First-principles data

We ran optB88-vdW//rev-vdW-DF2 on the reaction Ru(CH3C(CH)CHC(CH2)CH3)(EtCp)* → Ru(EtCp)* + CH3C(CH)CHC(CH2)CH3* on Ru(0001) (remark: the same calculation in rev-vdW-DF2 missed its lab check; the barrier may be far too high, as the path may not begin at the reactant's lowest pose) and found that its energy barrier for the surface reaction from the adsorbed initial state is 0.43 eV.